ZrPt2S2Se4 (Cm), sheet, 1 layer / rVV10 / energy of cleavage: 0.4 J/m²
TaSe2 (Cmce), 2D sheet, 1 layer / rVV10 / energy of cleavage: 0.4 J/m²